Relaxed structures from a DFT study of B on Ga's site at the perfect screw dislocation in GaAs (F-43m)

They can include metastable forms and reference structures, such as a clean host or a free molecule. Learned potentials proposed many of the starting structures, and made any amorphous part.

The defect in the dipole's cell (As288BGa287, charge -1, net moment 1 μB), relaxed in r2SCAN:
576
Lattice="21.2493 -19.6576 2.0034 20.655 19.6576 -2.0062 0 0 16.0337" pbc="T T T"
Ga 30.105 10.226 -0.963
Ga 13.84 6.894 -0.678
As 13.842 9.347 -0.747
As 27.774 9.46 -0.744
Ga 16.157 10.179 -0.596
Ga 23.131 10.249 -0.561
As 16.153 12.633 -0.557
Ga 25.432 13.554 -0.587
As 18.514 6.122 -0.503
As 25.478 6.129 -0.538
Ga 20.826 6.961 -0.483
As 20.814 9.416 -0.525
As 23.119 12.708 -0.501
Ga 18.462 13.474 -0.469
Ga 18.546 3.669 -0.36
Ga 25.505 3.651 -0.373
As 18.437 15.927 -0.318
Ga 20.736 16.78 -0.289
Ga 23.295 0.443 -0.045
Ga 40.723 0.395 0.034
As 20.654 19.229 -0.019
As 27.621 -0.302 0.14
Ga 5.789 0.483 0.116
Ga 29.916 0.583 0.256
Ga 14.126 -2.955 0.382
As 5.688 2.924 0.387
Ga 35.965 3.601 0.445
Ga 27.981 -2.76 0.483
As 33.656 2.733 0.624
Ga 8.003 3.701 0.619
As 11.856 -3.883 0.695
As 8.009 6.167 0.73
As 30.397 -6.936 0.826
Ga 11.812 -6.3 0.776
Ga 31.264 6.915 0.917
As 10.333 9.412 0.976
As 31.28 9.385 0.988
As 9.461 -6.974 1.125
Ga 10.329 6.951 1.058
Ga 32.716 -6.161 1.179
As 32.707 -3.697 1.241
As 28.913 6.188 1.221
Ga 12.664 10.188 1.209
As 12.729 2.787 1.329
Ga 28.91 3.742 1.306
Ga 26.618 10.273 1.302
As 15.019 6.093 1.373
As 17.326 9.378 1.427
As 24.302 9.438 1.427
As 26.618 12.737 1.37
Ga 14.976 13.457 1.43
Ga 7.042 -2.769 1.532
Ga 15.034 3.635 1.519
As 21.995 6.151 1.528
Ga 17.335 6.923 1.476
Ga 24.314 6.978 1.454
Ga 19.639 10.215 1.479
As 19.626 12.67 1.53
Ga 21.937 13.508 1.527
As 4.741 -3.643 1.591
Ga 35.025 -2.925 1.58
As 26.648 2.631 1.61
As 10.716 -0.567 1.662
As 19.717 2.849 1.68
Ga 22.021 3.696 1.667
As 21.899 15.962 1.687
B 26.601 0.442 1.845
As 34.868 -0.489 1.933
Ga 12.951 0.371 1.917
As 17.517 -0.453 2.023
As 24.612 -0.286 1.954
Ga 2.277 0.436 2.011
Ga 19.814 0.401 1.969
Ga 37.192 0.362 2.016
As 6.959 -0.333 2.099
As 20.002 -16.811 2.302
Ga 22.304 -15.956 2.313
As 22.241 -3.644 2.274
Ga 17.576 -2.904 2.271
Ga 24.553 -2.764 2.298
As 22.281 -13.5 2.447
As 19.941 -6.97 2.438
Ga 22.256 -6.11 2.436
As 15.273 -3.754 2.402
As 37.154 2.805 2.401
Ga 4.531 3.733 2.408
Ga 17.622 -12.743 2.497
Ga 24.592 -12.661 2.516
As 17.624 -10.281 2.545
As 24.59 -10.203 2.543
Ga 19.939 -9.432 2.491
Ga 15.279 -6.21 2.539
As 15.306 -13.587 2.6
As 26.906 -6.905 2.592
As 29.26 -3.623 2.564
Ga 10.614 -2.914 2.615
Ga 26.903 -9.357 2.672
As 9.176 3.015 2.721
Ga 12.956 -9.492 2.765
As 12.967 -7.038 2.776
Ga 29.232 -6.082 2.772
Ga 30.027 0.6 2.777
Ga 32.467 3.635 2.765
As 32.474 6.1 2.849
Ga 30.111 10.234 3.044
Ga 9.078 0.61 3.068
As 11.522 6.115 3.132
As 33.913 -7.02 3.199
Ga 8.29 -6.104 3.193
Ga 11.524 3.647 3.227
Ga 31.569 -2.867 3.25
As 30.133 2.987 3.251
Ga 13.842 6.923 3.333
Ga 27.787 6.981 3.278
As 13.832 9.383 3.264
As 27.785 9.444 3.273
As 8.317 -3.631 3.365
As 25.487 6.123 3.429
Ga 16.152 10.194 3.412
Ga 23.128 10.241 3.445
As 16.142 12.649 3.449
Ga 25.428 13.545 3.413
As 18.507 6.112 3.503
Ga 20.82 6.953 3.521
As 20.811 9.409 3.481
As 23.116 12.7 3.504
Ga 18.453 13.485 3.541
As 36.209 -3.749 3.576
As 27.768 -0.209 3.587
As 16.222 2.81 3.583
Ga 18.535 3.656 3.647
Ga 25.513 3.65 3.552
Ga 38.509 -2.906 3.701
Ga 3.543 -2.836 3.654
As 23.188 2.886 3.691
As 18.421 15.939 3.691
Ga 20.722 16.787 3.723
Ga 23.331 0.442 3.92
As 38.434 -0.456 3.963
As 3.385 -0.395 3.996
As 21.028 -0.416 3.968
Ga 16.276 0.371 3.964
Ga 40.728 0.397 4.012
As 20.631 19.237 4.001
As 13.945 -0.481 4.068
Ga 33.774 0.318 4.069
Ga 5.652 0.44 4.079
Ga 21.055 -2.863 4.248
As 31.538 -0.614 4.187
As 23.477 -16.772 4.292
Ga 18.81 -16.006 4.337
As 18.752 -3.721 4.285
Ga 27.958 -2.675 4.329
Ga 18.769 -6.175 4.435
As 25.693 -3.624 4.365
Ga 14.082 -2.927 4.388
As 5.709 2.91 4.396
As 18.795 -13.546 4.48
As 25.761 -13.47 4.527
Ga 21.107 -12.697 4.459
As 21.105 -10.238 4.497
Ga 23.42 -9.391 4.529
As 16.459 -7.02 4.527
As 23.417 -6.931 4.466
Ga 35.953 3.61 4.473
Ga 16.457 -9.476 4.566
Ga 25.734 -6.086 4.551
Ga 14.14 -12.766 4.651
Ga 28.074 -12.645 4.696
As 14.146 -10.312 4.718
As 28.077 -10.193 4.699
As 11.748 -3.665 4.68
As 33.651 2.755 4.664
Ga 7.997 3.838 4.679
As 30.412 -6.947 4.838
Ga 11.759 -6.153 4.775
As 7.988 6.261 4.753
Ga 30.402 -9.401 4.928
Ga 31.285 6.929 4.922
As 10.337 9.426 4.987
As 31.29 9.394 4.992
As 9.452 -6.956 5.139
Ga 10.333 6.968 5.065
Ga 32.759 -6.242 5.192
As 32.771 -3.827 5.245
As 28.969 6.143 5.244
Ga 12.664 10.2 5.245
Ga 26.609 10.276 5.298
As 12.721 2.738 5.367
Ga 28.981 3.668 5.369
As 15.013 6.075 5.376
Ga 24.317 6.952 5.445
As 17.324 9.375 5.429
As 24.303 9.419 5.424
As 26.603 12.732 5.377
Ga 7.061 -2.811 5.505
Ga 15.031 3.61 5.533
As 21.994 6.149 5.531
Ga 17.33 6.916 5.482
Ga 19.639 10.215 5.483
As 19.63 12.672 5.532
Ga 14.977 13.455 5.453
Ga 21.943 13.514 5.531
As 4.747 -3.658 5.589
Ga 35.045 -2.939 5.595
As 26.655 2.917 5.6
Ga 9.042 0.558 5.676
As 19.717 2.848 5.682
Ga 22.019 3.698 5.672
As 21.911 15.971 5.686
Ga 26.767 0.475 5.767
Ga 19.823 0.399 5.922
As 17.529 -0.458 5.958
As 35.062 -0.497 5.967
As 6.833 -0.389 6.028
As 24.46 -0.376 5.975
Ga 37.317 0.36 6.025
Ga 12.856 0.331 6.129
Ga 2.27 0.438 6.054
As 19.999 -16.811 6.304
Ga 22.301 -15.96 6.314
As 22.217 -3.678 6.291
Ga 17.572 -2.906 6.261
Ga 24.522 -2.817 6.324
Ga 22.243 -6.134 6.449
As 15.27 -3.759 6.38
As 37.179 2.803 6.403
Ga 4.527 3.733 6.389
As 22.285 -13.503 6.452
Ga 17.618 -12.743 6.509
Ga 24.596 -12.656 6.524
As 24.592 -10.2 6.548
Ga 19.934 -9.439 6.502
As 19.93 -6.981 6.451
Ga 15.281 -6.213 6.532
As 29.227 -3.586 6.529
As 15.305 -13.582 6.62
As 17.621 -10.282 6.558
As 26.91 -6.908 6.594
Ga 12.961 -9.485 6.739
Ga 26.911 -9.368 6.672
As 12.963 -7.028 6.722
As 9.171 2.874 6.653
Ga 29.224 -6.048 6.751
Ga 10.612 -3.015 6.826
Ga 32.424 3.615 6.81
As 32.459 6.09 6.866
As 10.701 -0.589 7.083
As 31.669 -0.518 7.081
As 11.507 6.11 7.136
Ga 30.109 10.23 7.05
Ga 8.27 -6.113 7.211
Ga 31.565 -2.931 7.16
Ga 11.48 3.647 7.202
As 33.908 -7.007 7.257
Ga 13.841 6.895 7.337
Ga 27.783 7.01 7.252
As 13.842 9.349 7.266
As 27.78 9.46 7.264
As 8.274 -3.654 7.403
As 30.122 2.837 7.366
Ga 16.157 10.18 7.421
Ga 23.134 10.244 7.444
Ga 25.433 13.554 7.424
As 18.517 6.12 7.509
As 25.475 6.17 7.457
Ga 20.829 6.96 7.528
As 20.815 9.416 7.487
As 16.153 12.634 7.457
As 23.12 12.705 7.509
Ga 18.462 13.475 7.548
As 36.206 -3.752 7.605
As 16.245 2.815 7.596
Ga 25.496 3.715 7.612
Ga 38.503 -2.907 7.725
Ga 3.559 -2.827 7.654
As 23.185 2.886 7.695
Ga 18.545 3.667 7.653
As 18.436 15.929 7.696
Ga 20.736 16.78 7.728
As 27.798 -0.375 7.933
Ga 23.245 0.436 7.931
As 14.198 -0.503 8.049
As 38.431 -0.459 8.021
As 3.482 -0.382 8.008
As 20.947 -0.419 7.982
Ga 33.777 0.304 7.982
Ga 16.444 0.379 7.957
Ga 40.715 0.397 8.045
As 20.652 19.231 7.993
Ga 5.786 0.484 8.131
As 23.47 -16.767 8.303
Ga 18.821 -15.998 8.345
As 18.728 -3.72 8.292
Ga 21.032 -2.868 8.256
Ga 18.754 -6.176 8.443
As 25.705 -3.65 8.386
Ga 14.127 -2.953 8.395
Ga 28.02 -2.791 8.447
As 5.687 2.925 8.402
As 18.803 -13.542 8.486
As 25.763 -13.468 8.537
Ga 21.112 -12.699 8.464
As 21.107 -10.243 8.504
Ga 23.42 -9.399 8.538
As 16.442 -7.015 8.537
As 23.413 -6.945 8.476
Ga 30.004 0.52 8.45
Ga 35.973 3.61 8.467
Ga 16.445 -9.474 8.576
Ga 25.727 -6.101 8.558
Ga 8.002 3.702 8.635
Ga 14.125 -12.755 8.664
Ga 28.07 -12.622 8.738
As 14.124 -10.288 8.726
As 28.077 -10.171 8.723
As 11.858 -3.881 8.709
As 33.677 2.74 8.658
As 8.008 6.169 8.746
As 30.402 -6.919 8.835
Ga 11.814 -6.297 8.791
Ga 30.407 -9.384 8.936
Ga 31.289 6.951 8.93
As 10.331 9.419 8.994
As 31.293 9.412 9.005
As 9.462 -6.97 9.139
Ga 10.327 6.955 9.075
Ga 32.717 -6.136 9.215
As 28.942 6.256 9.243
Ga 12.667 10.178 9.225
As 32.702 -3.664 9.294
As 12.73 2.786 9.345
Ga 28.963 3.833 9.318
Ga 26.62 10.279 9.31
As 15.022 6.089 9.386
As 17.329 9.375 9.441
As 24.302 9.448 9.44
As 26.619 12.741 9.382
Ga 7.042 -2.769 9.546
Ga 15.036 3.632 9.534
As 21.995 6.153 9.541
Ga 17.338 6.919 9.491
Ga 24.309 6.991 9.467
Ga 19.643 10.214 9.493
As 19.629 12.668 9.544
Ga 14.982 13.447 9.452
Ga 21.941 13.503 9.541
As 4.741 -3.642 9.604
Ga 35.028 -2.929 9.612
As 26.673 2.904 9.609
As 10.721 -0.566 9.678
As 19.714 2.849 9.694
Ga 22.018 3.697 9.68
As 21.903 15.959 9.701
Ga 12.958 0.371 9.932
Ga 26.614 0.434 9.905
As 17.508 -0.454 10.034
As 34.932 -0.487 9.988
As 24.344 -0.397 9.991
Ga 2.275 0.437 10.026
Ga 19.801 0.402 9.976
As 6.959 -0.332 10.113
Ga 37.235 0.371 10.052
As 20.002 -16.809 10.315
Ga 22.303 -15.954 10.328
As 22.2 -3.691 10.294
Ga 17.574 -2.905 10.285
Ga 24.503 -2.837 10.325
As 15.273 -3.751 10.417
As 37.172 2.815 10.418
Ga 4.531 3.733 10.424
As 22.282 -13.499 10.462
Ga 17.623 -12.744 10.514
Ga 24.593 -12.659 10.532
Ga 19.933 -9.444 10.507
As 19.923 -6.988 10.454
Ga 22.233 -6.143 10.454
As 15.311 -13.581 10.618
As 17.62 -10.284 10.562
As 24.593 -10.2 10.559
As 26.912 -6.896 10.61
Ga 15.281 -6.205 10.555
As 29.261 -3.604 10.604
Ga 10.617 -2.913 10.631
Ga 26.906 -9.35 10.688
As 9.175 3.015 10.736
Ga 12.967 -9.478 10.781
As 12.971 -7.027 10.792
Ga 29.241 -6.072 10.784
Ga 32.48 3.642 10.775
As 32.475 6.108 10.867
Ga 29.979 0.633 10.995
Ga 9.079 0.609 11.083
As 11.523 6.114 11.147
Ga 30.114 10.247 11.061
As 33.92 -7.033 11.215
Ga 8.292 -6.1 11.208
Ga 11.525 3.646 11.242
Ga 31.566 -2.896 11.346
As 30.126 3.04 11.296
Ga 13.846 6.915 11.348
Ga 27.78 7.018 11.295
As 13.837 9.372 11.278
As 27.783 9.472 11.29
As 8.318 -3.628 11.38
Ga 16.157 10.186 11.429
Ga 25.429 13.544 11.429
As 18.509 6.11 11.521
As 25.47 6.182 11.468
Ga 20.822 6.954 11.537
As 20.812 9.409 11.497
Ga 23.13 10.239 11.466
As 16.15 12.64 11.467
As 23.118 12.697 11.522
As 36.222 -3.759 11.596
As 16.223 2.81 11.601
Ga 25.49 3.727 11.59
Ga 18.46 13.479 11.558
Ga 38.52 -2.909 11.723
Ga 3.545 -2.837 11.669
As 23.184 2.888 11.703
Ga 18.536 3.654 11.666
As 18.431 15.933 11.709
Ga 20.731 16.784 11.74
As 38.461 -0.458 11.993
As 3.386 -0.396 12.011
As 20.958 -0.425 12.006
As 27.875 -0.32 11.952
Ga 16.283 0.372 11.986
Ga 23.231 0.439 11.97
Ga 40.749 0.398 12.036
As 20.642 19.234 12.024
As 13.95 -0.48 12.087
Ga 5.653 0.439 12.093
Ga 33.886 0.361 12.101
As 23.477 -16.771 12.308
As 18.738 -3.727 12.304
Ga 21.038 -2.874 12.269
As 31.642 -0.563 12.331
Ga 18.824 -16 12.355
As 25.693 -3.635 12.392
Ga 14.085 -2.925 12.405
As 5.708 2.908 12.412
As 18.801 -13.542 12.497
As 25.76 -13.47 12.543
Ga 21.111 -12.697 12.477
As 21.104 -10.24 12.514
Ga 23.419 -9.397 12.547
As 16.454 -7.021 12.545
As 23.41 -6.94 12.483
Ga 18.762 -6.18 12.453
Ga 27.995 -2.755 12.452
Ga 35.981 3.627 12.486
Ga 16.457 -9.476 12.584
Ga 25.724 -6.092 12.568
Ga 14.144 -12.762 12.668
Ga 28.074 -12.647 12.712
As 14.146 -10.309 12.735
As 28.075 -10.194 12.715
As 11.75 -3.661 12.697
As 33.677 2.781 12.677
Ga 7.996 3.836 12.695
Ga 11.762 -6.147 12.793
As 7.987 6.258 12.769
Ga 30.398 -9.399 12.948
As 30.402 -6.94 12.865
Ga 31.279 6.939 12.934
As 10.337 9.42 13.002
As 31.288 9.401 13.009
Ga 10.333 6.963 13.08
As 9.454 -6.945 13.157
Ga 32.761 -6.284 13.208
As 32.795 -3.869 13.276
As 28.95 6.186 13.263
Ga 12.669 10.181 13.259
Ga 26.605 10.283 13.324
As 12.722 2.737 13.384
Ga 28.944 3.728 13.37
As 15.015 6.073 13.395
As 17.326 9.372 13.448
As 26.602 12.736 13.398
Ga 7.062 -2.811 13.522
Ga 17.332 6.914 13.5
Ga 24.31 6.962 13.495
As 24.299 9.427 13.458
Ga 19.642 10.212 13.502
Ga 14.983 13.444 13.469
Ga 21.946 13.511 13.55
As 4.748 -3.659 13.605
Ga 35.066 -2.957 13.614
As 26.637 2.918 13.613
Ga 15.032 3.609 13.552
As 21.99 6.153 13.553
As 19.633 12.669 13.551
Ga 9.042 0.557 13.691
As 19.717 2.848 13.704
Ga 22.018 3.701 13.686
As 21.914 15.968 13.705
Ga 26.701 0.481 13.948
As 17.523 -0.458 13.994
As 35.108 -0.511 13.989
As 6.833 -0.389 14.044
As 24.409 -0.382 13.991
Ga 19.814 0.401 13.976
Ga 12.857 0.331 14.148
Ga 2.279 0.436 14.074
Ga 37.356 0.368 14.056
As 20.007 -16.811 14.323
Ga 22.307 -15.96 14.333
As 22.205 -3.683 14.309
Ga 17.57 -2.906 14.284
Ga 24.508 -2.824 14.339
As 15.269 -3.759 14.401
As 37.188 2.807 14.421
Ga 4.528 3.73 14.407
As 22.286 -13.504 14.47
Ga 17.626 -12.737 14.526
Ga 24.596 -12.659 14.543
Ga 19.935 -9.438 14.519
As 19.927 -6.982 14.469
Ga 22.237 -6.137 14.464
As 15.313 -13.57 14.638
As 17.622 -10.278 14.576
As 24.589 -10.204 14.567
As 26.897 -6.921 14.612
Ga 15.281 -6.213 14.552
As 29.2 -3.601 14.608
Ga 26.907 -9.378 14.691
As 12.963 -7.026 14.74
As 9.17 2.872 14.669
Ga 12.961 -9.482 14.756
Ga 29.206 -6.071 14.795
Ga 10.612 -3.014 14.845
Ga 32.426 3.63 14.809
As 31.595 -0.579 14.929
As 32.453 6.096 14.877
As 10.701 -0.588 15.1
Ga 8.27 -6.111 15.231
Ga 31.556 -3.007 15.162
Ga 11.48 3.645 15.219
As 11.507 6.108 15.152
As 33.917 -7.031 15.269
As 30.103 2.88 15.328
Ga 27.765 7.012 15.284
As 8.274 -3.652 15.422
As 36.217 -3.763 15.624
As 16.246 2.816 15.617
Ga 38.513 -2.912 15.74
Ga 3.561 -2.829 15.672
As 23.177 2.885 15.711
Ga 33.758 0.318 15.915
As 38.443 -0.466 16.049
As 3.486 -0.384 16.029
As 20.984 -0.412 16.026
Ga 16.438 0.38 15.988
As 14.194 -0.503 16.073
As 23.472 -16.77 16.322
As 18.733 -3.716 16.313
Ga 21.037 -2.86 16.28
Ga 18.831 -15.995 16.364
As 25.693 -3.661 16.396
As 18.805 -13.541 16.504
Ga 21.114 -12.698 16.483
As 21.106 -10.242 16.522
As 23.408 -6.946 16.492
Ga 18.757 -6.171 16.463
As 25.763 -13.471 16.555
Ga 16.446 -9.472 16.595
Ga 23.418 -9.4 16.557
As 16.444 -7.014 16.556
Ga 25.72 -6.11 16.577
Ga 14.125 -12.753 16.68
As 14.124 -10.288 16.744
As 28.074 -10.179 16.741
Ga 28.07 -12.627 16.756
Ga 30.405 -9.399 16.954
